Simulation summary

Crystal & Symmetry & Case & Theory & Remark & Result \\
\hline
Si & - & $\mathrm{Cl_{Si}}$ defect, q = +1 & r²SCAN & rough, as its electronic state depends on the k-points; its structure depends on the supercell's size & shortest Cl–Si interatomic distance 2.26 angstrom; d(Cl–Si) for the 2nd–4th nearest Si atoms 2.86 angstrom \\
4H-SiC & P63mc & Cl on C's site, 4H polytype, hexagonal (h) C site, charge +3 & GGA-PBEsol & from a small supercell, whose images affect the defect strongly & nearest-neighbor Cl–Si distance (3 Si atoms) 2.26 angstrom; Cl–Si stretching force constant for the 3 nearest Si neighbors 3.3 eV/Å²; Cl–Si distance (4th nearest Si atom) 2.30 angstrom; k$_{stretch}$(Cl–Si) for the 4th nearest Si 2.7 eV/Å² \\